[revPBE+D3(BJ)] orthorhombic Si2CGe(100) surface (Pmn2_1), 8.5 Å thin film (remark: doubtful: it includes the strain energy of another functional's geometry): surface formation energy = 1.49 J m⁻²
[r2SCAN meta-GGA] c-sodium tetrathioantimonate(001) surface, 10.7 Å thin film: surface formation energy = 0.28 J m⁻²
[DFT (PBE)] dhcp elemental potassium(10-10) surface, 8.2 Å thin film: surface formation energy = 0.12 J m⁻²; vs measured: K (bcc, Im-3m): mean surface energy 0.149 J/m²
[DFT (PBE)] Pt2B (P63/mmc), (10-10) surface, 10.2 Å film: surface formation energy = 1.13 J m⁻²
[DFT (PBE)] monoclinic GaAl2As2P(010) surface (Cm), 10.0 Å thin film: surface formation energy = 0.72 J m⁻²
[DFT (PBEsol)] hexagonal CrNbC2(11-20) surface (P-6m2), 8.7 Å thin film (remark: doubtful: it includes the strain energy of another functional's geometry): surface formation energy = 2.92 J m⁻²
[DFT (PBEsol)] orthorhombic Ti2CuAl(110) surface (Pmmm), 9.3 Å thin film (remark: doubtful: it includes the strain energy of another functional's geometry): surface formation energy = 1.91 J m⁻²
[DFT-LDA] Li2PdIn (F-43m), (110) surface, 6.7 Å film: surface formation energy = 1.16 J m⁻²